First-principles data

amorphous InGaZnO4 of low density (4.75 g/cm³), In atom (with a share of the trapped electrons; neighbours O at 2.09, 2.18, 2.26 and 2.38 Å; nearest metal In at 2.84 Å; 1.64 Å from the defect) at an O vacancy holding one H (charge -1; as H on metal; the missing O was bonded to 3 In; nearest metals In at 1.6 Å, In at 1.9 Å, In at 2.1 Å, Zn at 3.0 Å and Zn at 3.3 Å) by HSE06 on r2SCAN geometries (remark: such values missed their lab check, which had only other elements; a learned potential made the glass; it may ionize in a larger cell; metals trap two of the electrons, and in HSE06 such forms are almost never as stable as charge +1; the sign means little, as η is near 1) -> C_Q(¹¹⁵In) 268 MHz, η (EFG) 0.92
gas-phase dissociation Pd(hfac) → Pd + hfac, hfac: hexafluoroacetylacetonato by PBE0-D3(BJ)//ωB97X-D3(BJ) (remark: not checked against measurements) -> bond dissociation energy D_0 3.03 eV
hydroxylated α-Al2O3(0001) with 15.3 bridging OH/nm², reaction O-AlMe(OiPr)* + H2O → O-Al(OH)(OiPr)* + CH4 (co-reactant's ligand exchange; following O-H* + AlMe2(OiPr) → O-AlMe(OiPr)* + CH4; the grafted Al is bonded to one O and one OH of the surface), 1.37 nm² surface cell by transition-state theory on r2SCAN+rVV10 (remark: this method missed its lab check on barriers) -> log10 of the rate constant in s⁻¹ from the adsorbed state at 300 °C 7.0, log10 of the rate constant in s⁻¹ from the adsorbed state at 400 °C 7.8
non-crystalline SiO2 carrying 4.1 OH per nm² of surface, C atom (in a molecule with no bond to the surface; bonded to 3 H and N; one of 2 alike) of intact adsorbed HNMe2, areal coverage of 0.69 per square nanometer by r2SCAN+rVV10 (remark: one small patch, and a learned potential made the glass; the surface is metastable, as it has a lower form; at best metastable, as a reacted form is lower) -> smallest bonded C–H distance 1.09 Å, maximum C–H bond length 1.10 Å, C–N bond length 1.47 Å, z − z(top heavy atom of the adsorbate-free surface) -0.4 Å
amorphous In-Ga-Zn-O (In:Ga:Zn = 2:3:1), Ga atom (bonded to 4 O; 2.81 Å from the defect) at an O vacancy holding one H (charge -1; as H on metal; the missing O was bonded to 1 In and 2 Ga; nearest metals Ga at 1.8 Å, Ga at 1.8 Å, In at 2.1 Å, Ga at 3.6 Å and Ga at 3.6 Å) by LAK on r2SCAN geometries (remark: such values missed their lab check; a learned potential made the glass; it may ionize in a larger cell; metals trap two of the electrons, and in HSE06 such forms are almost never as stable as charge +1) -> ⁷¹Ga NMR quadrupolar coupling parameter C_Q 12.9 MHz
gas-phase dissociative electron attachment e⁻ + AsH2(OMe) → AsH(OMe)⁻ + H by r2SCAN-D4//ωB97X-D3(BJ) (remark: not checked against measurements) -> thermochemical threshold at 0 K 1.93 eV
GaN(0001), with three Cl for every four top Ga atoms, etch step *GaCl2 + HF(g) → *GaCl2-F + H (on 1 N) (HF splitting its H-F bond), 1.05 nm² surface cell by HSE06-D3(BJ)//r2SCAN+rVV10 (remark: not checked against measurements; other bonds change too; the polar slab has an unscreened field) -> ΔE of the same dissociation (separated reactants → most stable product found, not necessarily bonded as written) 0.57 eV
transition state of the gas-phase reaction Hf(CH3O)3Cp + B(OH)(OSiH3)2 → Hf(OB(OSiH3)2)(CH3O)3 + CpH, singlet path; second reactant: a molecular model of boron's hydroxyl; surface modeled: silica by ωB97X-D3(BJ) (remark: another of the model's groups binds in the highest saddle, which may lie too low) -> modulus of the imaginary frequency ω‡ 1370 cm⁻¹, r_Hf–O (extra reactant–reactant bond) 2.40 Å, Hf-O Mayer bond order (extra bond between the reactants) 0.20, Hirshfeld group charge Q of the atoms originating from the first reactant 0.00 e
pair of neutral Cl and Rb atoms in vacuum, lowest-energy electronic solution found, head-on encounter, energy as ECM by scalar-relativistic r2SCAN (remark: not checked against measurements) -> turning-point distance for a collision energy of 1000 eV 0.534 Å, turning-point distance for a collision energy of 3000 eV 0.3582 Å
amorphous In-Ga-Zn oxide (In:Ga:Zn = 3:1:1), O atom (bonded to 2 In, 1 Ga and 1 Zn at 1.88 to 2.28 Å) (the higher in coupling of 2 such), defect-free, quenched sample 2 by LAK on r2SCAN geometries (remark: such values missed their lab check; a learned potential made the glass) -> ¹⁷O quadrupolar coupling constant C_Q 2.77 MHz
wurtzite GaN alloyed with Sc at 41.7% of the cation sites, film orientation (0001), -1% biaxial strain, single quasi-random Ga28Sc20N48 supercell, mono-domain by DFT-LDA (remark: the same calculation in r2SCAN+rVV10 missed its lab check) -> effective piezoelectric coefficient d33,f of a clamped film along the film normal 7.47 pm/V
amorphous In-Ga-Zn-O (In:Ga:Zn = 1:3:2), O atom (neighbours Ga at 1.93 Å (which has 4 O), Ga at 1.96 Å (3 O), Ga at 2.01 Å (4 O), In at 2.41 Å (5 O); 2.36 Å from the defect) at an O vacancy (charge 0; the missing O was bonded to 3 Ga; nearest metals Ga at 1.4 Å, Ga at 1.7 Å, Ga at 2.1 Å, Ga at 3.5 Å and Ga at 3.5 Å) by r²SCAN (remark: not checked against measurements; a learned potential made the glass; with the core hole its sign may differ) -> initial-state chemical shift of the O 1s binding energy from its mean in the defect-free film 1.01 eV, ΔEB(O 1s, initial state) with respect to the same site in the defect-free cell 0.84 eV
gas-phase reaction B(NMe2)(OiPr)2 → B(NMe2)(OiPr) + OiPr by PBE0-D3(BJ) -> reactant B-O distance to the leaving group 1.380 Å, total Wiberg-Mayer bond index to the leaving ligand 1.03, relaxed bond force constant k_relaxed for the bond that dissociates 535 N/m, q_Bader(leaving ligand) in the reactant -0.81 e, vertical electronic dissociation energy (unrelaxed fragments) 544 kJ mol⁻¹
isolated Al adatom on clean β-Mo2N(001) by transition-state theory on RPBE with rev-vdW-DF2's prefactor (remark: the same calculation in r2SCAN+rVV10 missed its lab check on barriers) -> adatom hop rate per path along the easy diffusion direction at 25 °C 0.84 s⁻¹, adatom hop rate per path along the easy diffusion direction at 100 °C 330 s⁻¹, adatom hop rate per path along the easy diffusion direction at 250 °C 300000 s⁻¹, adatom hop rate per path along the easy diffusion direction at 400 °C 1.3e+07 s⁻¹
gas-phase dissociation InMe2(OtBu)⁻ → InMe2 + OtBu⁻ by ωB97M-V//ωB97X-D3(BJ) (remark: not checked against measurements) -> dissociation energy at 0 K 2.22 eV
tetragonal InAu2Y2 in P4/mbm, DFT-r2SCAN optimised crystal structure by r2SCAN+SOC -> Sharvin conductance per unit area through the (001) plane 0.600 ×10¹⁵ S/m², Sharvin conductance per unit area through the (100) plane 0.253 ×10¹⁵ S/m², Sharvin conductance per unit area through the (110) plane 0.246 ×10¹⁵ S/m², Sharvin conductance per unit area through the (101) plane 0.573 ×10¹⁵ S/m², Sharvin conductance per unit area through the (111) plane 0.542 ×10¹⁵ S/m²